{"formula": "KCuCrSe3", "sg": "P21/m", "xc": "r2SCAN", "spin polarisation of current [%]": -6}
{"formula": "CsNdP4O12", "sg": "P21/c", "xc": "r2SCAN shifted to the HSE06 gap", "remark": "4f levels left out", "onset of direct absorption at 1 per μm [eV]": 7.88, "calculated onset above band gap [eV]": 0.34, "onset of direct absorption at 10 per μm [eV]": 8.21, "direct absorption at 589 nm [per μm]": 0.00, "efficiency of an ideal solar cell 0.5 μm thick by direct absorption [%]": 0.0}